DFT results

Compound  Case  Theory  Result
bimolecular gas-phase abstraction step SiCl$_{3}$ + WO$_{2}$Cl$_{2}$ → SiCl$_{4}$ + WO$_{2}$Cl  -  ωB97X-D3(BJ)  W–Cl bond distance (reacting bond, first reactant) 2.25 angstrom; Mayer bond order of the first reactant's reacting tungsten–chlorine bond 1.09; Hirshfeld partial charge on the W atom of the first reactant 0.78 e
product complex (PC) for the ligand exchange WHCl$_{4}$(g) + AlH$_{3}$(g) → WH$_{2}$Cl$_{3}$(g) + AlH$_{2}$Cl(g)  spin doublet  ωB97X-V  scissile W–Cl bond distance 4.39 angstrom; Mayer bond order of the W–Cl bond broken in the reaction 0.00; scissile Al–H bond distance 3.07 angstrom; Mayer bond order of the Al–H bond broken in the reaction 0.00; W–H distance (bond formed in the reaction) 1.67 angstrom; Mayer bond order of the new W–H bond made by the reaction 0.95